Calculated properties

crystal; symmetry; system; method; surface energy [J/m2]
RhTeBr; Pmmn, no. 59; (001) facet; r2SCAN+rVV10; 0.16
ε-zirconium(II) hydride; I4/mmm, no. 139; (112) facet; DFT (r2SCAN); 1.61
La8Rh7; P-3m1, no. 164; (20-21) facet; DFT (r2SCAN); 1.00
Ni2Sn; P63/mmc, no. 194; (11-24) facet, non-spin-polarized; DFT (r2SCAN); 1.24
Fe2Pd5; C2/c, no. 15; (31-2) facet; DFT (r2SCAN); 1.66
Sm4Re3Al5; P21/m, no. 11; (011) facet; DFT (r2SCAN); 1.48
Ba2ZnS3; Pnma, no. 62; (012) facet; DFT (r2SCAN); 0.47
MnGaO3; P-1, no. 2; (011) facet; DFT (r2SCAN); 0.88
BaCu2Se2; Pnma, no. 62; (111) facet; DFT (r2SCAN); 0.53
sulvanite-type copper vanadium telluride; P-43m, no. 215; (100) facet; DFT (r2SCAN); 0.43
Hf3WOs2N; Fd-3m; (311) surface; DFT (r2SCAN); 2.95
Ta3In3C2; P-3m1, no. 164; (0001) facet; DFT (r2SCAN); 0.62